DFT results

Bi₂PbTe₃Se [#6] by MACE-MPA-0 (machine-learned potential) (remark: doubtful: it includes the strain energy of another functional's geometry) → ΔE_mix vs. R3̄m PbBi₂Te₄ and R3̄m PbBi₂Se₄ 6.978 meV/atom